First-principles data

When a Ni2SrSi2(101) slab (space group I4/mmm, tetragonal) (film thickness 11.2 Å) is calculated with hybrid DFT (HSE06), the density of electronic states g(E) within roughly 0.2 eV on either side of the Fermi level is 0.428 states/eV per atom.
When a Pd3V(0001) slab (space group P63/mmc, hexagonal) (film thickness 4.4 Å) is calculated with HISS, the density of electronic states g(E) within roughly 0.2 eV on either side of the Fermi level is 0.384 states/eV per atom, the spin polarisation of the electronic states near the Fermi level is 22.90 % and the maximum site-projected spin moment is 2.526 Bohr magnetons.
We ran DFT (r2SCAN) on a PtRh2(100) slab (space group Pnma, orthorhombic) (film thickness 8.1 Å) and found that its density of electronic states g(E) within roughly 0.2 eV on either side of the Fermi level is 1.827 states/eV per atom.
When a Ni2CoRu(11-20) slab (space group P-6m2, hexagonal) (film thickness 3.8 Å) is calculated with BEEF-vdW, the density of electronic states g(E) within roughly 0.2 eV on either side of the Fermi level is 1.675 states/eV per atom, the spin polarisation of the electronic states near the Fermi level is -50.66 % and the maximum site-projected spin moment is 1.905 Bohr magnetons.
We ran HSE12s on the (010) surface of SrAgAl2Si (space group Imm2) (6.6 Å film) and found that its density of electronic states g(E) within roughly 0.2 eV on either side of the Fermi level is 0.348 states/eV per atom.
When the (010) surface of Zr5TiZn6 (space group Cmmm) (20.7 Å film) is calculated with BEEF-vdW, the density of electronic states g(E) within roughly 0.2 eV on either side of the Fermi level is 0.606 states/eV per atom.
When the (100) surface of Zr4IrGa (space group I422) (13.2 Å film) is calculated with hybrid DFT (HSE06), the density of electronic states g(E) within roughly 0.2 eV on either side of the Fermi level is 0.728 states/eV per atom.
When a SnZn2As3(010) slab (space group Cc, monoclinic) (film thickness 12.2 Å) is calculated with DFT (r2SCAN), the density of electronic states g(E) within roughly 0.2 eV on either side of the Fermi level is 0.435 states/eV per atom.
When the (110) surface of InNiBi (space group F-43m) (9.0 Å film) is calculated with DFT-PBEsol, the density of electronic states g(E) within roughly 0.2 eV on either side of the Fermi level is 0.390 states/eV per atom.
When Cu8P (space group I4/mmm, tetragonal) is calculated with DFT (LDA), the density of electronic states g(E) within roughly 0.2 eV on either side of the Fermi level is 0.316 states/eV per atom.
We ran hybrid DFT (HSE06) on a (10-10)-oriented film of Ga2Cu3Pd4 (thickness ≈ 7 Å, indices referred to the ordered cell, Ag substituted for the outermost Cu) and found that its density of electronic states g(E) within roughly 0.2 eV on either side of the Fermi level is 0.301 states/eV per atom.
We ran optB88-vdW on the (110) surface of RhNiCuGa (space group F-43m) (6.1 Å film) and found that its density of electronic states g(E) within roughly 0.2 eV on either side of the Fermi level is 0.920 states/eV per atom.
We ran DFT (LDA) on an isolated sheet of OsO2Cl2 (space group I4/mmm, tetragonal) (2 layers thick) (remark: doubtful) and found that its density of electronic states g(E) within roughly 0.2 eV on either side of the Fermi level is 1.011 states/eV per atom and its maximum site-projected spin moment is 0.000 Bohr magnetons.
We ran HSE03+SOC on an Al2Pt2Ba(100) slab (space group P4/nmm, tetragonal) (film thickness 8.9 Å) (remark: doubtful) and found that its density of electronic states g(E) within roughly 0.2 eV on either side of the Fermi level is 0.396 states/eV per atom.
We ran DFT-PBEsol on the (101) surface of Ca5Mg4Y (space group P4/mmm) (3.8 Å film) and found that its density of electronic states g(E) within roughly 0.2 eV on either side of the Fermi level is 1.116 states/eV per atom.
When the (110) surface of Y3Rh2Ag (space group P4/mmm) (9.6 Å film) is calculated with DFT (r2SCAN), the density of electronic states g(E) within roughly 0.2 eV on either side of the Fermi level is 0.600 states/eV per atom.
We ran DFT (r2SCAN) on a (100)-oriented film of PtB (~8 Å thick, outermost Pt replaced by Pd) and found that its density of electronic states g(E) within roughly 0.2 eV on either side of the Fermi level is 0.469 states/eV per atom.
When a sheet of TaWS2Se2 (space group Cm) (3 layers) is calculated with DFT (LDA), the density of electronic states g(E) within roughly 0.2 eV on either side of the Fermi level is 0.504 states/eV per atom.
When an InCu2Lu2(100) slab (space group P4/mbm, tetragonal) (film thickness 10.9 Å) is calculated with DFT (r2SCAN), the density of electronic states g(E) within roughly 0.2 eV on either side of the Fermi level is 0.719 states/eV per atom.
We ran rev-vdW-DF2 on a CuYSb2(100) slab (space group P4/nmm, tetragonal) (film thickness 4.3 Å) and found that its density of electronic states g(E) within roughly 0.2 eV on either side of the Fermi level is 0.256 states/eV per atom.
We ran vdW-DF2 on a (100)-oriented film of Ni4Co4Mn (approximately 11 Å thick, indexed in the unit cell of the ordered structure) and found that its density of electronic states g(E) within roughly 0.2 eV on either side of the Fermi level is 1.416 states/eV per atom, its spin polarisation of the electronic states near the Fermi level is -40.66 % and its maximum site-projected spin moment is 2.863 Bohr magnetons.
We ran hybrid DFT (HSE06) on an Ag4PdCa5(101) slab (space group P4/mmm, tetragonal) (film thickness 14.1 Å) and found that its density of electronic states g(E) within roughly 0.2 eV on either side of the Fermi level is 0.449 states/eV per atom.
When a CuNi2(001) slab (space group I41/amd, tetragonal) (film thickness 20.9 Å) is calculated with hybrid DFT (HSE06), the density of electronic states g(E) within roughly 0.2 eV on either side of the Fermi level is 0.213 states/eV per atom, the spin polarisation of the electronic states near the Fermi level is 6.90 % and the maximum site-projected spin moment is 0.968 Bohr magnetons.
When a (101) film of Rh5Al (about 11 Å thick ({331} on the underlying cubic axes), with Ir for the outermost Rh) is calculated with DFT (r2SCAN), the density of electronic states g(E) within roughly 0.2 eV on either side of the Fermi level is 1.107 states/eV per atom.